First-principles data

According to r2SCAN, BiGaSbO6 (P-31c) has a unscreened plasma energy of free electrons of 2.73 eV, a least unscreened plasma energy over polarisations of 2.48 eV, a lowest plasmon of 1.22 eV, an interband onset of 1.22 eV, a width of clear window above plasmon of 0.00 eV and a sunlight absorbed by an opaque piece of 75 %.